Calculated properties

crystal & space group & case & functional & remark & ballistic conductance per unit width G/W [G₀/nm] & ballistic conductance per unit cross-sectional area [×10¹⁵ S/m²] & bulk-normalized ballistic conductance per area & σ/σ_bulk in the constant relaxation time approximation with τ = τ_bulk & percentage of ballistic conductance carried by majority-spin electrons [%] \\
\hline
TaSi₂ & P6₂22 & unsupported (0001) film with a thickness of 0.22 nm, made, 1-atomic-layer slab, [112̄0] transport direction, 300 K & RPBE on rescaled r²SCAN geometries & not checked against measurements; the relaxation wasn't fully converged & 5.54 & 1.95 & 5.27 & 8.93 & 51 \\